crystal & space group & case & theory & remark & result \\
\hline
Co2NiAl4 & P4/mmm, no. 123 & - & r²SCAN & - & energy of the lowest non-altermagnetic order relative to the lowest altermagnetic order -11.3 meV per magnetic atom \\
LaBi2ScO6 & P1, no. 1 & - & r2SCAN+rVV10 & - & density ρ 7.87 g cm⁻³; formation energy ΔE_cp relative to the most competing phases 43 meV per atom; E_coh per atom 5.64 eV per atom \\
Y4Ge & Pbcm, no. 57 & - & r²SCAN & - & formation energy from the elements -0.41 eV per atom \\
Fe6BeSi & P-6m2, no. 187 & - & r²SCAN & - & density ρ 6.95 g cm⁻³; formation energy ΔE_cp relative to the most competing phases 86 meV per atom; E_coh per atom 4.63 eV per atom; electronic DOS g(E_F) 0.49 per eV per atom \\
Co5Al6 & Immm, no. 71 & - & r²SCAN & - & volume 12.2 Å³/atom \\
LaWO5 & P21/c & - & r2SCAN+rVV10 & - & volume 12.5 Å³/atom \\
CuRu2OI6 & Immm, no. 71 & - & r2SCAN+rVV10 & the magnetic order is undecided & maximum local magnetic moment 0.60 μB; magnetic polarization J 0.00 T; absolute DOS spin polarization at E_F 0.00 %; energy by which FM order is favored over the best competing order -2 meV per magnetic atom \\
BaCuScTe3 & Cmcm & - & r2SCAN+rVV10 & - & computed direct gap E_g^dir 0.75 eV \\
NaGaCr2O4 & I-42m & - & r2SCAN+U & - & maximum local magnetic moment 2.95 μB; magnetic polarization J 0.00 T; energy by which FM order is favored over the best competing order -138 meV per magnetic atom \\
ScMn4Ga8 & I4/mmm, no. 139 & - & r²SCAN & - & volume 15.1 Å³/atom \\
K2Mn2O3 & P2_1/c, no. 14 & - & r2SCAN+U & - & volume 15.9 Å³/atom \\
hexagonal CdTe(10-10) surface & P6_3mc, no. 186 & - & r²SCAN & - & surface energy σ 0.23 J m⁻² \\
LaYMn2As2Te2 & Pmm2, no. 25 & - & r2SCAN+rVV10 & - & maximum local magnetic moment 4.00 μB; magnetic polarization J 0.00 T; energy by which FM order is favored over the best competing order -384 meV per magnetic atom \\
BiRu2O6 & P-31m & - & HSE & - & computed band-gap energy 0.63 eV \\
Mg3NbO5 & P-1, no. 2 & - & r²SCAN & - & density ρ 4.19 g cm⁻³; formation energy ΔE_cp relative to the most competing phases 116 meV per atom; E_coh per atom 5.69 eV per atom \\
CaGaAlSe4 & P4/nbm, no. 125 & - & HSE & - & computed band-gap energy 3.29 eV \\
Cu2ZnCr8TiS16(103) surface & P-4m2, no. 115 & - & r²SCAN & may be polar & surface energy σ 0.78 J m⁻² \\
NaFeCr4S8 & F-43m, no. 216 & - & HSE & - & computed direct gap E_g^dir 1.98 eV \\
Ba3Fe3CrW3O18 & P3, no. 143 & - & r2SCAN+U & - & bulk elastic modulus 128 GPa \\
Ti3Mn2CuO & Fd-3m, no. 227 & - & r²SCAN & - & net magnetic moment μ 0.00 Bohr magnetons per atom \\
MoCrRh6 & P-6m2 & (10-10) surface & r2SCAN+rVV10 & - & surface energy σ 2.89 J m⁻² \\
SbAs & R-3m, no. 166 & - & r2SCAN+rVV10 & - & formation energy from the elements 0.00 eV per atom \\
Ba2AlOsO6 & Fm-3m & - & r²SCAN & - & magnetic polarization J 0.00 T; energy by which FM order is favored over the best competing order -69.2 meV per magnetic atom \\
CsFe3Ti3F22 & P1 & - & r2SCAN+U & - & bulk elastic modulus 19 GPa \\
LiGa3GeBiSb & R3m, no. 160 & - & r2SCAN+D4 & - & volume 24.3 Å³/atom \\
ZnAl2GeN4 & Pmn2_1, no. 31 & - & r²SCAN & - & formation energy from the elements -0.99 eV per atom \\
PdRu2O4 & P-1, no. 2 & - & r2SCAN+U & - & formation energy from the elements -0.67 eV per atom \\
Sc2BeSi3 & Fmmm, no. 69 & - & r²SCAN & - & volume 15.7 Å³/atom \\
Li5Ni4N4(10-10) surface & P-6m2, no. 187 & no spin & r²SCAN & - & surface energy σ 0.37 J m⁻² \\
AlTiTaN4 & P2/m, no. 10 & - & r²SCAN & - & net magnetic moment μ 0.00 Bohr magnetons per atom \\
Al(AsF6)F2 & C2/m, no. 12 & - & r²SCAN & - & net magnetic moment μ 0.00 Bohr magnetons per atom \\
CrSi2O5 & C2/m & - & r2SCAN+U+rVV10 & - & density ρ 2.66 g cm⁻³; formation energy ΔE_cp relative to the most competing phases 86 meV per atom \\